Calculated properties

Se for Si in plane 3 (site 2, with 1 Ge and 3 Si as neighbours) at a contact of amorphous Ti0.33(Si,Ge)0.67 on Si0.5Ge0.5, sample 4 / PET-MAD (a learned potential, unrelaxed) / segregation energy from the bulk -0.191 eV
Si migration along SiH$_2$–Si⁴⁺–NH (SiH$_2$ and NH each substituting for O) at the Si(001)/SiO$_2$ interface (model A, around site 19, Si–O–Si angles 144° and 155°) / r2SCAN (CP2K, on a learned potential's structure, mesh: 2) / formation energy relative to the atom in crystalline Si 3.76 eV / energy change in the hop -0.535 eV
chemisorbed oxygen on Al(111) with -0.5% lattice strain / PET-MAD (a learned potential) / O adsorption energy at 1/4 ML -5.41 eV / O adsorption energy from 1/4 to 1/2 ML -5.65 eV / O adsorption energy from 1/2 to 1 ML -6.02 eV / upright O vibration at 1/4 ML 401 cm⁻¹
Σ17(410) grain boundary in Cu with C in hole 1 and C in hole 2 and C in hole 3 and C for its roomy atom / r²SCAN / segregation energy per defect -1.12 eV / boundary energy -1.75 J/m² / excess volume 1.08 Å
C jump along Ge–Si⁺–O (substitutional Ge at the Si⁰ site) at the -2.0%-strained Si(110)–SiO$_2$ interface (model C, entry 47: Si–Si = 2.35 Å, Si–O–Si = 141°) / PET-MAD (a learned potential) / formation energy relative to the atom in crystalline Si 1.67 eV / energy change in the hop 2.05 eV
Σ3(111) twin boundary in Mo with S occupying interstitial position 1 / PET-MAD (a learned potential, grain ang: 18, relaxed ang: 13) / segregation energy per defect -1.89 eV / boundary energy 0.0389 J/m² / excess volume 0.721 Å
substitutional Sb on Si site 6 of plane 4, with 4 Si nearest neighbors, in wide sample 6 of an amorphous Ti$_{0.50}$Si$_{0.50}$ contact to Si / a tunnelling model on r2SCAN (VASP, relaxed) / log10 of the contact resistivity in Ω cm² -9.40
(10$\bar{1}$2) GB in ruthenium decorated with S in void 2 and missing its loosely packed Ru atom, in a supercell 2 times the size of the base cell / LDA (VASP, on a learned potential's structure) / segregation energy per defect -1.74 eV / boundary energy 0.874 J/m²
C for Si in plane 1 (site 2, with 1 Ti and 4 Si as neighbours) at a contact of amorphous Ti0.33Si0.67 on Si, sample 3 / r2SCAN (VASP, relaxed) / segregation energy from the bulk -0.21 eV / shift of the electron barrier 0.0987 eV / volume added by the dopant -14.6 Å³
Cs diffusion hop along (NH)_O–Si⁴⁺–O in a-SiO$_2$ model A (around site 116, ∠Si–O–Si = 154° and 141°) / r2SCAN (CP2K, on a learned potential's structure) / energy change in the hop 1.34 eV / migration barrier 4.34 eV
P jump from Si³⁺ to Si⁴⁺ via bridging O in thick SiO$_2$/Si(001) interface model D at a strain of +4.0% (across bridge 18, ∠Si–O–Si = 146°) / PET-MAD (a learned potential) / formation energy relative to the atom in crystalline Si 4.26 eV / energy change in the hop 0.161 eV
As for Si in plane 3 (site 1, with 4 Si as neighbours) at a contact of amorphous Ti0.33Si0.67 on Si, sample 3 / r²SCAN / volume added by the dopant 1.01 Å³ / energy left once the dopant is taken out 0.00089 eV / volume change left once the dopant is taken out, in size 0.16 Å³
Σ5 (210) grain boundary in rhodium with chlorine replacing the host atom at the spacious site / PET-MAD (a learned potential) / segregation energy per defect -1.61 eV / boundary energy -0.223 J/m² / excess volume 1.67 Å
a (11-23) grain boundary in Ru, second form / PET-MAD (a learned potential, grain ang: 18, relaxed ang: 14) / boundary energy 1.79 J/m² / excess volume 0.329 Å
insertion of B(OH) into the H$_3$Si–SiH$_2$OH bond / r2SCAN (PySCF) / reaction energy -203.99 kJ/mol / singlet-triplet gap of the attacker 242.26 kJ/mol
W Σ19(116) GB with co-segregated Si (interstitial site 2) and S (large-volume substitutional site) / PET-MAD (a learned potential) / segregation energy per defect -2.03 eV / excess volume 1.07 Å
oxygen on a monolayer of Mo on Rh on Ir(111) / r2SCAN (our DFT code) / O adsorption energy at 1/4 ML -4.26 eV / O adsorption energy from 1/4 to 1/2 ML -4.30 eV / O adsorption energy from 1/2 to 1 ML -3.81 eV / upright O vibration at 1/4 ML 538 cm⁻¹
Σ5(310) Co grain boundary (variant 2) interstitially doped with P (site 1) and B (site 2) / PET-OMATPES (a learned potential) / segregation energy per defect -1.43 eV / boundary energy -0.57 J/m² / excess volume 0.748 Å
interfacial Si hop via Si⁰-Si³⁺-O in Si(110)/SiO$_2$ (model A, entry #8, 2.34 Å Si-Si bond, 134° Si-O-Si angle) / HSE / formation energy relative to the atom in crystalline Si 4.12 eV / energy change in the hop -0.680 eV / migration barrier 0.918 eV
sulfur dopant replacing silicon at site 1 of atomic plane 1 (coordinated by 4 Si) at the interface between silicon and amorphous Pt$_{0.50}$Si$_{0.50}$, sample 1 / HSE06 + SOC / segregation energy from the bulk -1.73 eV / shift of the electron barrier -0.503 eV
Ne jump via O-Si⁴⁺-O (Si(001)/SiO$_2$ interface, model B, around site 16, ∠Si-O-Si 143°/152°, ε = +2.0%, q = +1) / HSE06 (VASP, on a learned potential's structure) / formation energy relative to the atom in crystalline Si and a host with the same charge -2.74 eV / migration barrier 0.22 eV
(21$\bar{3}$0) ruthenium grain boundary containing a substitutional carbon impurity at its spacious site / r2SCAN (our DFT code, on a learned potential's structure, coarse mesh) / segregation energy per defect 1.11 eV / boundary energy 2.48 J/m²
chemisorbed oxygen on Nb(110) with +3% lattice strain / HSE06 (VASP) / O adsorption energy at 1/4 ML -5.46 eV / change in work function at 1/4 ML -0.31 eV
In substituting for Si in atomic layer 2 of the interface between amorphous Mo$_{0.33}$Si$_{0.67}$ and Si (site 3, coordinated by 1 Mo and 4 Si, sample 1) / r2SCAN (VASP, relaxed, spin orbit: False) / segregation energy from the bulk -1.72 eV / shift of the electron barrier 0.117 eV / volume added by the dopant 12.6 Å³
Sn substituting for Si in atomic layer 2 of the interface between amorphous Ti$_{0.50}$Si$_{0.50}$ and Si (site 3, coordinated by 2 Ti and 3 Si, sample 23) / PET-MAD (a learned potential, unrelaxed) / segregation energy from the bulk -0.0873 eV
the insertion of Al(OH) into H3Si-SiH3 / ωB97M-V (PySCF, def2-TZVPD) / insertion barrier 151.21 kJ/mol / reaction energy -49.06 kJ/mol / singlet-triplet gap of the attacker 329.61 kJ/mol
oxygen on Pb(111) at +2% strain / PET-MAD (a learned potential) / O adsorption energy at 1/4 ML -2.42 eV / O adsorption energy from 1/4 to 1/2 ML -2.53 eV / O adsorption energy from 1/2 to 1 ML -2.70 eV / upright O vibration at 1/4 ML 266 cm⁻¹
In for Si in plane 1 (site 1, with 4 Ti and 3 Si as neighbours) at a contact of amorphous Ti0.50Si0.50 on Si, sample 3 / r2SCAN (VASP, relaxed, spin orbit: False) / segregation energy from the bulk -1.02 eV / shift of the electron barrier 0.130 eV / volume added by the dopant 9.11 Å³
Li migration along O-Si⁴⁺-P (P substituting for O) in a-SiO$_2$ (model E, site 20, Si-O-Si angles 120° and 127°) / PET-MAD (a learned potential) / energy change in the hop -0.101 eV / migration barrier 0.292 eV
substitutional Ga on Si site 8 (7 Ti and 2 Si neighbors) in the film of the amorphous Ti$_{0.50}$Si$_{0.50}$/Si contact (sample 15) / r2SCAN (our DFT code, on VASP's structure, k points: 4) / segregation energy from the bulk -0.414 eV / shift of the electron barrier -0.0202 eV
oxygen adsorbed on a single atomic layer of aluminum on iridium (111) subjected to -1.4% strain / PET-MAD (a learned potential) / O adsorption energy at 1/4 ML -5.17 eV / O adsorption energy from 1/4 to 1/2 ML -5.57 eV / O adsorption energy from 1/2 to 1 ML -6.06 eV / upright O vibration at 1/4 ML 499 cm⁻¹
Ru(10$\bar{1}$1) GB with O_i at site 2 / LDA (SIESTA, on a learned potential's structure, single-ζ) / specific resistance 0.5347 fΩ m²